CaNb2O6 (Pbcn), (110) surface, ending in O over O and Nb, from the bulk band edges by r2SCAN => electron affinity 3.56 eV
PdP2 (C2/c), (100) surface, ending in P over Pd, from the bulk band edges by HSE06 => ionization energy 5.60 eV
Sr5InGe2 (I4/mcm), (001) surface, ending in In over 2 Sr by r2SCAN => work function 3.92 eV
Td-TaIrTe4, dilute-limit Cu incorporation by r2SCAN+rVV10 (remark: it replaces Ir; with a chemical potential of -1.03 eV for the replaced atom) => heat of solution from its element 0.74 eV